Sn2AgNi2Pd in Cmmm, +2.4% equibiaxial strain in (100)
functional: HSE12s
volume: 17.9 Å³/atom

InAgAu4 in C2/m
functional: PBEsol
phonon-limited resistivity at 300 K: 7.3 μΩ cm

GaAl3N4 in R3m, +1% biaxial strain in the (0001) plane
functional: BEEF-vdW
energy relative to the unstrained cell: 3.016 meV/atom
mean in-plane stress, positive in tension: 4.451 GPa

Ag2HPS4 in P1
functional: r²SCAN
bulk modulus: 28 GPa